Compound, Case, Theory, Remark, "H binding energy with EF at the valence band edge of a-InGaZnO₄ (free-atom reference, positive = bound) [eV]", "Binding energy Eb referenced to an isolated H atom, positive for a bound state, for the Fermi level at the middle of the amorphous InGaZnO₄ band gap [eV]", "Hydrogen binding energy (positive when bound, relative to the free atom) for EF at the bottom of the conduction band of amorphous InGaZnO₄ [eV]"
substitutional Al on the Ga site plus added H near the a-SiO₂/a-InGaZnO₄ heterointerface (interface model 2), 6.4 Å from interface 1 on the amorphous InGaZnO₄ side, r2SCAN meta-GGA, one site in one model; not checked against measurements, 4.96, 4.21, 3.45